[r2SCAN+rVV10] Co 5-atom cluster on α-cristobalite SiO2(101) with 4.9 Cl per square nanometre, lowest heaped or upright form (remark: the heaped form may be barely stable, or a saddle): shortest Co-Co distance in the cluster = 2.25 Å, d_min to surface Cl = 2.32 Å, Σq_Bader over the cluster atoms = 0.11 e, Hirshfeld net spin population N↑ − N↓ of the cluster = 10.8 Bohr magnetons, binding energy of the cluster to the surface, relative to the free cluster in the same frozen geometry (positive if bound) = 0.99 eV